With DFT (r2SCAN), we obtain for HfZrV2S8 (C2/m) (remark: doubtful: it includes the strain energy of another functional's geometry) a ΔHf of -1.36 eV/atom.
With N12, we obtain for Ca2CdSbBi (Cmc21) (remark: doubtful: it includes the strain energy of another functional's geometry) a ΔHf of -0.61 eV/atom.
With hybrid DFT (HSE06), we obtain for K2CaBr4 (C2/m) a ΔHf of -2.07 eV/atom.
With PET-OMat-S (machine-learned potential), we obtain for CsKNa2Te2 (P-3m1) a ΔHf of -1.00 eV/atom.
Calculations on OS3Si2 (C2, #5) with RPA@r²SCAN yield a ΔHf of -1.33 eV/atom.
With SevenNet-0 (machine-learned potential), we obtain for AsSbSnZn (I212121, #24) a ΔHf of -0.13 eV/atom.
With DFT (r2SCAN), we obtain for ZrTi7Se8 (zirconium titanium selenide) (Cm, #8) a ΔHf of -1.28 eV/atom.
Calculations on CoVS3 (cobalt vanadium sulfide) (P21/m, #11) with hybrid DFT (HSE06) (remark: doubtful: it includes the strain energy of another functional's geometry) yield a ΔHf of -0.79 eV/atom.